Calculated properties

rhombohedral Sc2Co3Cu (02-21) surface (R-3m)
functional: r2SCAN meta-GGA
surface energy: 2.00 J/m2

C54 titanium disilicide (001) surface (Fddd)
functional: r2SCAN meta-GGA
surface energy: 2.00 J/m2

monoclinic Fe5B2 (30-1) surface (C2/c)
functional: r²SCAN+rVV10
surface energy: 3.04 J/m2

monoclinic Y2GeP (111) surface (C2/m)
functional: r2SCAN meta-GGA
surface energy: 0.78 J/m2

Ti2CN (R-3m), (10-14) surface
functional: r2SCAN meta-GGA
surface energy: 1.57 J/m2

ZrTi2 (P6/mmm), (0001) surface
functional: r2SCAN meta-GGA
surface energy: 1.97 J/m2

cubic RbMgBO3 (100) surface (P213)
functional: r2SCAN meta-GGA
surface energy: 0.74 J/m2

tetragonal CuAl2AsSe2 (001) surface (I-4m2)
functional: r²SCAN+rVV10
remark: may be polar
surface energy: 1.40 J/m2

monoclinic SrPd3P2 (11-2) surface (C2/m)
functional: r2SCAN meta-GGA
surface energy: 0.92 J/m2

NbW3Mo2 (Imma), (110) surface
functional: r2SCAN meta-GGA
surface energy: 3.52 J/m2

orthorhombic K2SnBi (100) surface (Pbcm)
functional: r2SCAN meta-GGA
surface energy: 0.30 J/m2

hexagonal InHf3N2 (0001) surface (P63/mmc)
functional: r2SCAN meta-GGA
surface energy: 1.84 J/m2

cubic ZrMo7 (310) surface (Im-3m)
functional: r2SCAN meta-GGA
surface energy: 3.04 J/m2

orthorhombic LuMgCrS4 (110) surface (Imma)
functional: r2SCAN meta-GGA
remark: may be polar
surface energy: 0.77 J/m2

orthorhombic Ce2Co3Ga5 (021) surface (Ibam)
functional: r2SCAN meta-GGA
surface energy: 1.37 J/m2

monoclinic HgCd2Te3 (101) surface (Cc)
functional: r²SCAN+rVV10
surface energy: 0.33 J/m2